Simulation summary

Q: What does r2SCAN+rVV10 give for I-42d SiO2(101) on I41/amd ZrSiO4(110)?
A: The W_sep is 1.32 J/m² and the potential step due to the interface dipole is 0.19 eV.

Q: What does r2SCAN+rVV10 give for tetragonal BiOCl(001) on cubic MgRh2O4(100)?
A: The W_sep is 0.40 J/m² and the potential step due to the interface dipole is 0.13 eV.

Task: estimate the r2SCAN+rVV10 result for cubic Cu3NbS4(100) on tetragonal Zn3P2(001).
Answer: W_sep 0.60 J/m² and potential step due to the interface dipole 0.34 eV

Task: estimate the r2SCAN+rVV10 result for tetragonal ThOTe(001) on hexagonal CaAgP(10-10).
Answer: W_sep 0.76 J/m² and shortest film–substrate distance 2.77 Å

Task: estimate the r2SCAN+rVV10 result for R3c BiFeO3(11-20) on Fd-3m Ge(110).
Answer: W_sep 1.51 J/m² and potential step due to the interface dipole -1.01 eV

Task: estimate the r2SCAN+rVV10 result for I4/mmm Sr4As2O(001) on P42/mnm Bi2MgO6(100).
Answer: W_sep 2.93 J/m²

Task: estimate the r2SCAN+rVV10 result for cubic Cu3TaSe4(110) on orthorhombic InBr(110).
Answer: W_sep 0.57 J/m² and potential step due to the interface dipole 1.06 eV

Q: What does r2SCAN+rVV10 give for tetragonal TaP(001) on β-Mn-type Mo3Al2C(100) (remark: the work of separation and contact potential missed their lab checks)?
A: The W_sep is 3.11 J/m² and the contact potential difference Φ(TaP) − Φ(Mo3Al2C) is 0.13 eV.